Calculated properties

According to a mean-field microkinetic model on r2SCAN+rVV10//rev-vdW-DF2 (worse than guessing on published processes), Rh-on-Rh(111) thermal ALD (Rh(C5H4Et)(cod) → O2 → CH3OH) (doses: 10 Pa for 2 s then 100 Pa for 10 s then 100 Pa for 10 s, with 5 s purges, cod: 1,5-cyclooctadiene) (remark: this model missed its lab check; the model has no sink for the precursor's carbon, so any that stays limits growth; the slab's lower magnetic state isn't used; self-limited growth) has a net growth per cycle (GPC) of Rh at 300 °C of 1.3 atoms/nm² and a net growth per cycle (GPC) of Rh at 400 °C of 1.3 atoms/nm². According to DD-PBE0, N on O's site in amorphous In2O3 (at an O site originally bonded to In at 2.15 Å, In at 2.17 Å, In at 2.20 Å, In at 2.33 Å) (remark: a learned potential made the glass; not checked against measurements, and a related check on crystals missed; one site in one model) has a (1+/1−) CTL below the CBM of 0.83 eV and a (1+/1−) CTL above the VBM of 1.71 eV. According to LAK on r2SCAN geometries, an In atom (bonded to 6 O; 3.60 Å from the defect) at an O vacancy holding one H (charge -1; as H on metal; the missing O was bonded to 4 In; nearest metals Ga at 1.6 Å, In at 2.2 Å, In at 2.3 Å, In at 2.6 Å and In at 3.7 Å) in amorphous oxide of In and Ga in the atomic ratio 3:1 (remark: such values missed their lab check, which had only other elements; a learned potential made the glass; it may ionize in a larger cell; metals trap two of the electrons, and in HSE06 such forms are almost never as stable as charge +1) has a ¹¹⁵In quadrupolar coupling constant C_Q of 206 MHz. At the hybrid DFT (HSE06) level, substitutional lithium on the aluminum site in cubic AlAs shows a 0–0 transition energy for electron capture starting from charge state -1 of 1.39 eV, a Franck-Condon shift dFC for capture of an electron by a center of charge -1 of 0.30 eV, an average phonon energy for electron capture in charge state -1 of 37 meV, a Huang–Rhys factor S (lower bound, electron capture, q = -1) of 8.2, a classical ΔEb for nonradiative electron capture at charge -1 of 0.96 eV and an emission peak energy for radiative electron capture in charge state -1 of 1.08 eV. At the HSE06-D3(BJ) on r2SCAN+rVV10 geometries level, a parallel bilayer of BN midway between Ab Bc and Ab Ca stacking (-4% in-plane biaxial strain, sites labeled bottom to top, uppercase for anions and lowercase for cations) (remark: not checked against measurements; sensitive to the layer spacing, which this method didn't relax) shows an energy relative to Ab Bc stacking of 3.11 meV per unit cell. According to r2SCAN+rVV10, a single N atom adsorbed on the pristine β-Mo2N(001) surface (remark: not checked against measurements; the slab's magnetism may be an artefact) has a ΔE_ads from the free atom (negative = exothermic) of -5.965 eV. According to ωB97M-V//ωB97X-D3(BJ), the gas-phase dissociative electron attachment e⁻ + HfF3Cl → HfF2Cl + F⁻ (remark: not checked against measurements) has a thermochemical onset at 0 K of 3.58 eV. At the DFT (r2SCAN) level, a Si dangling bond with two Si back bonds and one O back bond near the Si(001)/HfO2 interface after H addition (0.6 Å deep in Si, interface 2, bottom Si(001)/HfO2 interface) (remark: one site in one model; a lower structure may be missing; the same calculation in HSE06 missed its lab check) shows a defect passivation energy with chemical potentials set by H2 molecules (Fermi energy at Si midgap, negative if exothermic) of -1.27 eV. According to r2SCAN-D4//PBE0-D3(BJ), the gas-phase reaction ZrCp(NH2)3 → ZrCp(NH2)2 + NH2 (remark: not checked against measurements) has an enthalpy of bond dissociation at 298 K of 379.1 kJ/mol. According to DD-r2SCAN, Rh on Zr's site in monoclinic ZrO2 in P21/c (net spin 2 μB at charge +1 and 1 μB at charge 0) has an offset ΔQ of the potential energy curve minima for charge states +1 and 0 of 2.07 amu^½ Å and a largest shift in atomic position between the relaxed +1 and 0 charge states of 0.18 angstrom. At the DFT-PBEsol level, Nb5Si3B in P63/mcm (r2SCAN structure) shows a product of bulk resistivity and electron mean free path for current along a, with constant mean free path of 17.3 ×10⁻¹⁶ Ω m², a c-axis ρ₀λ figure of merit in the constant-mean-free-path approximation of 14.3 ×10⁻¹⁶ Ω m² and a resistivity times electron mean free path (same λ for all states, from the directional mean of the conductivity) of 16.2 ×10⁻¹⁶ Ω m². At the DFT-PBEsol level, the Ruddlesden-Popper phase Sr3Ti2O7 ((001) film at -2% biaxial strain, space group Ccce, the ideal Ruddlesden-Popper cell's axes a ≤ b, single domain at 0 K and fixed strain) (remark: the same calculation in r2SCAN+rVV10 missed its lab check) shows a large-signal out-of-plane permittivity over ±1 MV/cm of 36.0, an electric-field-induced polarisation normal to the film plane at 1 MV/cm of 3.10 μC/cm² and a volumetric energy storage density (ESD) at 1 MV/cm applied across the film thickness of 1.55 J/cm³. According to transition-state theory on rev-vdW-DF2//r2SCAN+rVV10, the reaction Hf(NMe2)4 → Hf(NMe2)3* + NMe2* (Hf(NMe2)4 = tetrakis(dimethylamido)hafnium) at a full inhibitor layer of (dimethylamino)trimethylsilane (bound by SiMe3(NMe2) → SiC3H9* + C2H6N*; 1.3 per nm²), less one molecule per cell, on bare C54-TiSi2(001) (1.57 nm² cell, gas at 10 Pa) (remark: not checked against measurements; the slab has a lower form; with estimated vibrations) has an activation energy of the reaction from the adsorbed state, from the local Arrhenius slope at 250 °C of 0.24 eV, a decadic logarithm of the rate coefficient in s⁻¹ for reaction out of the adsorbed state at 250 °C of 10.8, a log10 of the reverse rate constant in s⁻¹ at 250 °C of 8.2 and a log10 of the forward rate per site in s⁻¹ at 250 °C, ignoring the reverse reaction of 4.1. At the DFT (r2SCAN) level, a Zn atom (bonded to 4 O; 3.38 Å from the defect) at an O vacancy holding two H (charge +2; as one H on metal and a hydroxyl; the missing O was bonded to 2 In and 1 Ga; nearest metals In at 2.1 Å, In at 2.4 Å, Ga at 2.4 Å, Ga at 3.2 Å and Zn at 3.5 Å) in non-crystalline In–Ga–Zn oxide with [In]:[Ga]:[Zn] = 3:1:2 (remark: such values missed their lab check; a learned potential made the glass; the sign means little, as η is near 1) shows a ⁶⁷Zn quadrupolar coupling constant C_Q of 38.4 MHz and an asymmetry ηQ of the quadrupole coupling tensor of 0.96. According to optB88-vdW//rev-vdW-DF2, the reaction Al(CH2CHCH2)(N(CH3)2)2* → Al(N(CH3)2)2* + CH2CHCH2* on Al/Co-terminated CoAl(110) (remark: the same calculation in rev-vdW-DF2 missed its lab check) has an apparent activation energy relative to the gas-phase reactant of -2.74 eV. According to DFT-PBEsol, tetragonal ZrO2 in P42/nmc with La at 3.12% and Gd at 3.12% of the cation sites and O vacancies at 1.56% of the O sites for charge neutrality (σ = 0, single SQS configuration, Zr30LaGdO63) (remark: the same calculation in r2SCAN+rVV10 missed its lab check) has a total energy difference with respect to the polar Pca2_1 polymorph of 0.0 meV per formula unit.